compound & space group & theory & C$_{11}$ [GPa] & C$_{12}$ [GPa] & C$_{13}$ [GPa] & C$_{33}$ [GPa] & C$_{44}$ [GPa] & C$_{66}$ [GPa] \\
\hline
WHfMgO$_6$ & P4$_2$nm & r²SCAN & 250 & 163 & 116 & 393 & 89.7 & 180 \\